Computed values

## Au3Cu2Ag (#12)
MS1 results
remark: doubtful: it includes the strain energy of another functional's geometry
energy of mixing from AuCu and AuAg in the P4/mmm structure: 30.56 meV/atom